Computed values

* Si (space group Fd-3m), sheared along [-1-12] on (111), cell otherwise free to relax: DFT (PBEsol) shear force per unit deformed area at 21% shear strain 10.6 GPa, shear force per unit deformed area at 22.9% shear strain 10.8 GPa
* AlN (space group P6_3mc), ordered alloy with Ge on 1 of 8 Al sites, wurtzite phase, neutral Al7GeN8 cell with P3m1 symmetry, sheared on the (10-10) plane in the [-12-10] direction, all other stresses relaxed to zero: RPBE shear force per unit deformed area at 21% shear strain 15.3 GPa, shear force per unit deformed area at 24.5% shear strain 16.1 GPa, shear force per unit deformed area at 28% shear strain 15.9 GPa
* Mo (space group Im-3m), sheared along [1-10] on (110), cell otherwise free to relax: DFT (PBEsol) shear force per unit deformed area at 1.4% shear strain 2.30 GPa, shear force per unit deformed area at 3.5% shear strain 5.72 GPa, shear force per unit deformed area at 7% shear strain 10.9 GPa, shear force per unit deformed area at 10.5% shear strain 15.3 GPa, shear force per unit deformed area at 14% shear strain 18.1 GPa, shear force per unit deformed area at 16% shear strain 18.7 GPa